| Crystal | Symmetry | Case | Functional | Electron effective mass [m₀] |
|---|---|---|---|---|
| C2H6N10O2 | P-1 | at a pressure of 3 GPa | GLLB-SC | 3.15 |
| LiTcO4 | Cmcm | - | DFT-r2SCAN | 2.12 |
| ordered AlP0.25As0.75 | Amm2 | - | WC | 0.30 |
| LaLuAl2O6 | P4/mmm | at a pressure of 3 GPa | TPSS | 0.48 |